According to r²SCANh, Ga5CuSe8 [No. 111] (elements: metals) has a lowest E_f (antisite pair) of 0.04 eV.
At the r²SCAN+rVV10 level, BeHg3Te4 [No. 121] (elements: metals) shows a lowest E_f (antisite pair) of 0.24 eV.
At the r²SCAN+rVV10 level, zinc-blende GaAs [F-43m] (elements: metals) shows a lowest E_f (antisite pair) of 2.66 eV.
At the r²SCAN+rVV10 level, V2TlTe4 [No. 12] shows a lowest E_f (antisite pair) of 1.79 eV.
According to r²SCAN, CdKAs [No. 129] has a lowest E_f (antisite pair) of 2.69 eV.
According to r²SCAN+rVV10, Sc2BiTe [P63/mmc] (elements: metals) has a lowest E_f (antisite pair) of 0.02 eV.
At the r²SCAN level, Ni3Ge2 [No. 166] shows a lowest E_f (antisite pair) of 2.17 eV.
According to r²SCAN, Ti5Ge4 [No. 62] has a lowest E_f (antisite pair) of 4.37 eV.
At the r²SCAN+rVV10 level, Ba2Ni2Ir [R-3m] shows a lowest E_f (antisite pair) of 0.29 eV.
According to r²SCAN, Mn2Co3Si [Cmmm] has a lowest E_f (antisite pair) of -0.39 eV.
At the r²SCAN level, RhNi4La [No. 65] shows a lowest E_f (antisite pair) of 0.22 eV.
At the r²SCAN level, Be2TeSe [No. 122] (remark: another defect is cheaper) shows a lowest E_f (antisite pair) of 9.15 eV.
At the r²SCAN+rVV10 level, Cd4Te2SeS [No. 121] shows a lowest E_f (antisite pair) of 3.31 eV.
At the r²SCAN level, ZnBa2TeO6 [No. 225] shows a lowest E_f (antisite pair) of 4.26 eV.
According to r²SCAN+rVV10, Bi4AuDy2 [No. 115] (remark: another defect is cheaper) has a lowest E_f (antisite pair) of 1.59 eV.
According to r²SCAN+rVV10, Ho5SbTe5 [No. 12] has a lowest E_f (antisite pair) of 0.48 eV.
At the r²SCAN level, D022 VAl3 [I4/mmm] shows a lowest E_f (antisite pair) of 3.04 eV.
According to r²SCAN, Zn2Ta [No. 194] has a lowest E_f (antisite pair) of 2.27 eV.
According to r²SCAN+rVV10, strontium zirconium selenide (SrZrSe3) [No. 62] has a lowest E_f (antisite pair) of 2.87 eV.
At the r²SCAN level, chalcopyrite CuBS2 shows a lowest E_f (antisite pair) of 2.48 eV.
At the r²SCAN level, V2AlC MAX phase [P63/mmc] shows a lowest E_f (antisite pair) of 2.26 eV.
According to r²SCAN, Fe5Mn5Si6 [No. 38] has a lowest E_f (antisite pair) of -0.19 eV.
At the r²SCAN level, GaAg2Te3 [No. 9] shows a lowest E_f (antisite pair) of 0.21 eV.
At the r²SCAN level, Ni5Lu [No. 191] (remark: another defect is cheaper) shows a lowest E_f (antisite pair) of 4.14 eV.
According to r²SCAN, Sc5Si3 [P63/mcm] (remark: another defect is cheaper) has a lowest E_f (antisite pair) of 4.72 eV.
At the r²SCAN level, Al3Co [No. 194] shows a lowest E_f (antisite pair) of 1.73 eV.
At the r²SCAN level, Ni4Al [I4/m] shows a lowest E_f (antisite pair) of 0.36 eV.
At the r²SCAN level, ZnCd2 [No. 225] shows a lowest E_f (antisite pair) of 0.24 eV.
At the r²SCAN+rVV10 level, Ni3Fe3B2 [No. 4] shows a lowest E_f (antisite pair) of -0.17 eV.
At the r²SCAN level, FeCo6 [R-3] (elements: metals) shows a lowest E_f (antisite pair) of -0.04 eV.
At the r²SCAN+rVV10 level, InSbS [No. 12] shows a lowest E_f (antisite pair) of 1.58 eV.
According to r²SCAN, Ti3B3N [No. 63] (remark: another defect is cheaper) has a lowest E_f (antisite pair) of 9.20 eV.